{"compound": "Ti2AlC", "space_group": "P63/mmc", "system": "P migration by the interstitial mechanism", "method": "r2SCAN+rVV10 on rescaled r2SCAN geometries", "remark": "not checked against measurements", "migration barrier for diffusion within the (001) plane (without zero-point energy) [eV]": 0.44, "migration barrier for diffusion within the (001) plane (with zero-point energy from r2SCAN) [eV]": 0.42}